According to WC, V6CoCu in P-6m2, hexagonal has a density of states within about 0.2 eV of the Fermi level of 1.530 states/eV per atom, a spin polarisation near the Fermi level of 3.06 % and a largest spin moment on one atom of 0.637 μB.